{"compound": "ordered Sn0.5GeSi1.5N4", "space_group": "#6", "system": "uniaxially strained by -2% along [010]", "method": "DFT-PBE", "maximum distance from Sn to its first-shell neighbors [Å]": 2.026, "average lateral strain [%]": 0.324}
{"compound": "Ni3Cu3Sn2", "space_group": "Pm", "system": "+1.5% biaxial strain in the (001) plane", "method": "DFT-PBE", "maximum distance from Sn to its first-shell neighbors [Å]": 2.817, "lattice strain Δd/d0 of the (001) planes [%]": -1.502}
{"compound": "potassium orthostannate", "space_group": "#2", "method": "DFT-PBEsol", "maximum distance from Sn to its first-shell neighbors [Å]": 1.992}
{"compound": "SnSi5Ge6", "space_group": "Cm", "system": "-2.4% uniaxial strain along [100]", "method": "DFT-PBE", "maximum distance from Sn to its first-shell neighbors [Å]": 2.625, "average lateral strain [%]": 0.435}
{"compound": "O3 Sn2 Zn1", "space_group": "#35", "method": "r²SCAN+D3(BJ)", "maximum distance from Sn to its first-shell neighbors [Å]": 2.222}
{"compound": "ordered Sn0.2Si0.8C", "space_group": "#44", "system": "-1% isotropic strain within the (001) plane", "method": "DFT-PBEsol", "maximum distance from Sn to its first-shell neighbors [Å]": 2.141, "lattice strain Δd/d0 of the (001) planes [%]": 0.746}
{"compound": "Ge1 Pb3 Sn2", "space_group": "#44", "system": "+1.5% isotropic strain within the (010) plane", "method": "DFT-r2SCAN", "maximum distance from Sn to its first-shell neighbors [Å]": 2.944, "lattice strain Δd/d0 of the (010) planes [%]": -1.010}
{"compound": "Cd1 Ge2 O7 Sn1", "space_group": "#5", "system": "-0.8% isotropic strain within the (001) plane", "method": "DFT-r2SCAN", "maximum distance from Sn to its first-shell neighbors [Å]": 2.090, "lattice strain Δd/d0 of the (001) planes [%]": 0.855}